{"compound": "monoclinic hafnium(IV) oxide", "system": "Si at the Hf position paired with C at the O position, oxygen site having 4 hafnium neighbours, mean distance 2.20 Å, excess of spin-up over spin-down worth 0 μB at charge 0 and 1 μB at charge -1", "method": "HISS", "remark": "it has rearranged away from the named sites; one charge is never the lowest (negative U); a lower electronic state was found; such values missed their lab check", "vertical photoionization energy (electron release from charge -1) [eV]": 4.85}
{"compound": "HfZrO4", "space_group": "Pc", "system": "Ge on Hf's site, net spin 0 μB at charge 0 and 1 μB at charge -1", "method": "HISS", "remark": "one charge is never the lowest (negative U); such values missed their lab check", "vertical photoionization energy (electron release from charge -1) [eV]": 3.77}
{"compound": "monoclinic ZrO2", "space_group": "P21/c", "system": "Sr on Zr's site, net spin 1 μB at charge +1 and 0 μB at charge 0", "method": "DD-r2SCAN", "remark": "the same atoms are lower as another defect; the host also self-traps holes; such values missed their lab check", "vertical photoionization energy (hole release from charge +1) [eV]": 2.62}